Calculated properties

crystal & symmetry & case & expt. & functional & remark & formation energy [eV/atom] \\
\hline
diniobium trioxide & #15 & - & - & DFT (PBEsol) & - & -2.41 \\
CsLaIn2I6 & R3 & - & - & optPBE-vdW & doubtful: it includes the strain energy of another functional's geometry & -1.43 \\
BeCdHgS$_{3}$ & #156 & - & - & hybrid DFT (HSE06) & - & -0.56 \\
Y$_{4}$TaN$_{5}$ & #79 & - & - & r2SCAN+D3(BJ) & doubtful: it includes the strain energy of another functional's geometry & -1.86 \\
La$_{3}$W$_{2}$N$_{6}$ & #139 & - & - & N12 & doubtful: it includes the strain energy of another functional's geometry & -1.03 \\
Ba3SiCl2 & Immm & - & - & DFT (PBEsol) & - & -1.49 \\
Fe$_{3}$Co$_{2}$Si$_{3}$ & #65 & - & - & DFT (PBEsol) & - & -0.51 \\
HfZrSeSTe$_{2}$ & #12 & - & - & SevenNet-0 (machine-learned potential) & doubtful: it includes the strain energy of another functional's geometry & -1.11 \\
ZrRuNiIn & F-43m & - & - & MACE-MPA-0 (machine-learned potential) & - & -0.36 \\
CsRb$_{3}$Br$_{4}$F$_{4}$ & #38 & - & - & SevenNet-l3i5 (machine-learned potential) & - & -1.88 \\
InGa$_{6}$P$_{7}$ & #146 & - & - & DFT (r2SCAN) & - & -0.50 \\
molybdenum boron carbide & #63 & - & - & hybrid DFT (HSE06) & doubtful: it includes the strain energy of another functional's geometry & -0.29 \\
caesium iodate & #31 & - & CsIO3 (phase not stated): formation enthalpy = -526.3 kJ/mol (298 K) & SOGGA & - & -1.11 \\
IrPtGe$_{2}$ & #11 & - & - & hybrid DFT (HSE06) & doubtful: it includes the strain energy of another functional's geometry & -0.59 \\
Y$_{3}$GaS$_{6}$ & #36 & - & - & MACE-MPA-0 (machine-learned potential) & - & -1.75 \\
Sr$_{3}$SiO & #62 & - & - & DFT (r2SCAN) & - & -1.49 \\
Ti$_{4}$Fe$_{2}$Ir$_{4}$Pd$_{2}$ZnGa$_{3}$ & #42 & - & - & DFT (r2SCAN) & - & -0.67 \\
Sb$_{2}$SeTe$_{2}$ & #10 & isolated sheet, 1 monolayer & - & PET-OMAD-S+D3(BJ) (machine-learned potential) & - & -0.01 \\
BaSn$_{3}$ & #139 & - & BaSn3 (P63/mmc): formation enthalpy = -46.5 kcal/mol (298 K) & r2SCAN+SOC & doubtful: it includes the strain energy of another functional's geometry & -0.47 \\
Ir$_{3}$Zn$_{2}$ & #166 & - & - & PET-OMAD-S (machine-learned potential) & - & -0.10 \\
Rh$_{2}$Co$_{3}$ & #166 & - & - & optPBE-vdW & doubtful: it includes the strain energy of another functional's geometry & 0.08 \\
Y$_{2}$PdGa$_{2}$ & #12 & - & - & r2SCAN+SOC & doubtful: it includes the strain energy of another functional's geometry & -0.87 \\
Zn$_{3}$Al$_{5}$ & #166 & - & - & DFT-LDA & - & 0.03 \\
Nb4Pt & C2/m & - & - & DFT (r2SCAN) & - & -0.27 \\